DFT results

Formula & Space group & Case & Method & Remark & Result \\
\hline
gas-phase dissociative ionization e⁻ + Si(NEt2)(OMe)2 → Si(NEt2)(OMe)⁺ + OCH3 + 2 e⁻ & - & - & r2SCAN-D4//ωB97X-D3(BJ) & not checked against measurements & thermochemical threshold energy at 0 K 10.36 eV \\
pristine iridium (111) substrate & - & Al atom (bonded to O and 2 C, and to 2 Ir of the surface) of intact adsorbed AlMe2(OiPr), coverage 0.98 × 10¹⁴ cm⁻² & PBEsol ΔSCF on r2SCAN+rVV10 geometries & not checked against measurements; partly dissociated, with a bond stretched by over 18% & core-level Al 2p3/2 binding-energy shift (relative to Al bonded to O and 2 C in gaseous AlMe2(OiPr), after adding the adsorbate-free surface's work function) -0.90 eV \\
the gas-phase dissociative ionization e⁻ + PO2F → POF + O⁺ + 2 e⁻ & - & - & PBE0-D3(BJ)//ωB97X-D3(BJ) & not checked against measurements & thermochemical threshold energy at 0 K 18.50 eV \\
m-hafnium oxide & - & (Ti_Hf + V_O) complex, charge -2, spin 1, on the O site with 4 Hf at a mean 2.20 Å, about C1 symmetry, nucleus: Ti with 6 O at 2.13 to 2.29 Å, part of the defect and with the most spin & HSE06 & - & net spin on the atom (in its Voronoi cell) 1.613 electrons; net s spin on the atom (in its PAW sphere) 0.011 electrons; net p spin on the atom (in its PAW sphere) 0.015 electrons; net d spin on the atom (in its PAW sphere) 1.434 electrons \\
gaseous C6F12O & - & name: perfluoro(2-methyl-3-pentanone) & ωB97M-V//ωB97X-D3(BJ) & - & change in the cation's energy on relaxing from the neutral's geometry -0.48 eV; change in the anion's energy on relaxing from the neutral's geometry -0.65 eV \\
gas-phase dissociative electron attachment e⁻ + Mo(NtBu)2(NMe2) → Mo(NtBu)2 + NMe2⁻ & - & - & r2SCAN-D4//ωB97X-D3(BJ) & not checked against measurements; a ground state's spin is unsure & thermochemical threshold energy at 0 K 3.10 eV \\
reaction Ir(CH2CHCH2)(CH2CCH2)* → Ir(CH2CHCH2)* + CH2CCH2* on Si-terminated IrSi(011) (axes b < a < c) & - & - & harmonic transition-state theory on optB88-vdW//rev-vdW-DF2 & the same calculation in rev-vdW-DF2 missed its lab check on barriers & log10 of the forward rate constant in s⁻¹ (200 °C) 4.7; log10 of the forward rate constant in s⁻¹ (300 °C) 6.1; log10 of the forward rate constant in s⁻¹ (400 °C) 7.2; log10 of the backward rate constant in s⁻¹ (300 °C, per site at unit coverages) 8.3 \\
SiI3OH surface species on tetragonal MoSi2(110) with Mo and Si in the outermost layer & - & - & optB88-vdW//rev-vdW-DF2 & the same calculation in rev-vdW-DF2 missed its lab check & adsorption energy (negative if bound) -3.03 eV; formation energy (against H2O(g), SiH4(g), HI(g) and H2(g)) -5.93 eV \\
gas-phase reaction GeMe3(dmp) → GeMe3 + dmp & - & dmp: 3-dimethylaminopropyl & PBE0-D3(BJ) & - & Ge-C distance to the leaving ligand in the reactant 1.963 Å; Ge-N distance to the leaving ligand in the reactant 3.880 Å; total Wiberg-Mayer bond order to the leaving ligand 0.89; relaxed force constant of the bond that breaks 246 N/m; Bader charge on the leaving ligand in the reactant -0.38 e; electronic dissociation energy to unrelaxed fragments 365 kJ/mol \\
vitreous ZrO2 & - & one H2O molecule, most stable site in a single supercell, center 2.1 Å from the nearest unperturbed host atom, shortest guest–host distance d(H–O) = 1.40 Å, static & r2SCAN+rVV10 & a learned potential made the glass; for the intact gas, which may also react with the glass & harmonic wavenumber of the guest with the glass held still (7th highest mode) 480 cm-1; harmonic wavenumber of the guest with the glass held still (8th highest mode) 330 cm-1; harmonic wavenumber of the guest with the glass held still (9th highest mode) 200 cm-1 \\
Si(111) with one F on each top Si atom & - & etch step (*Si)3SiF + F(g) → (*Si)2SiF2 + *Si• (F• breaking the Si-Si back bond), surface area of 1.15 nm² per cell & r2SCAN+rVV10 & its electronic state is in doubt & zero-point correction to the reaction energy (from the separated reactants to the product) 0.06 eV \\
dihafnium silicide & I4/mcm & - & PBEsol + defect scattering theory & not checked against measurements & residual resistivity per at.% of excess Si (dilute limit, with Si on Hf's site as the compensating defect) 25.4 μΩ cm \\
Pt2Te3 & R-3m & structure optimized with r2SCAN & PBEsol + Boltzmann transport with a constant mean free path & the same calculation in r2SCAN missed its lab check; without dispersion, so weakly bound layers or chains may lie too far apart; so anisotropic that a polycrystal's value can lie far from the mean & apparent carrier density from the size of the mean Hall coefficient at 295 K 1.42 ×10²² cm⁻³; Hall mobility at 295 K per nm of mean free path 1.57 cm²/(V s) \\
CuAl2 & I4/mcm & N migration by the interstitial mechanism, in the slowest direction, within the (001) plane & PBEsol + harmonic transition-state theory on rescaled r2SCAN geometries and vibrations & not checked against measurements & log10 of the diffusivity in m²/s (100 °C) -37.8; log10 of the diffusivity in m²/s (400 °C) -23.4; log10 of the diffusivity in m²/s (800 °C) -16.7; activation energy of diffusion (Arrhenius slope at 400 °C) 2.40 eV; log10 of the diffusion prefactor D0 in m²/s (400 °C) -5.4 \\
aqueous conversion of [WO2(C9H6NO)(OH)(H2O)] (distorted octahedral, singlet, ligand bound by 1 phenolic O and 1 ring N) to [WO2(C9H6NO)(OH)] (trigonal bipyramidal, singlet, ligand bound by 1 phenolic O and 1 ring N) & - & balanced by liquid water; ligand, in any protonation state: 8-hydroxyquinolinate & r2SCAN-D4/SMD//B3LYP-D4 with no outer waters & not checked against measurements & standard Gibbs energy change at 25 °C 12.9 kJ/mol \\
bare (110) face of RuAl & - & F atom (bonded to Ta; F-Ta 1.87 Å) of intact adsorbed TaF5, coverage 1.00 × 10¹⁴ cm⁻² & r2SCAN ΔSCF on r2SCAN+rVV10 geometries & not checked against measurements & core-level F 1s binding-energy shift (relative to F bonded to Ta in gaseous TaF5, 1.84 Å from its heavy neighbour, after adding the adsorbate-free surface's work function) -3.96 eV; initial-state part of the F 1s shift (relative to F bonded to Ta in gaseous TaF5, 1.84 Å from its heavy neighbour, after adding the adsorbate-free surface's work function) -1.21 eV; final-state (screening) part of the F 1s shift (relative to F bonded to Ta in gaseous TaF5, 1.84 Å from its heavy neighbour, after adding the adsorbate-free surface's work function) -2.75 eV \\